Simulation summary

| Crystal | Symmetry | Theory | Directionally averaged hole effective mass (harmonic mean) [m_e] |
|---|---|---|---|
| ordered In<sub>0.375</sub>Ga<sub>0.625</sub>Se | #8 | PBE+D3 | 0.172 |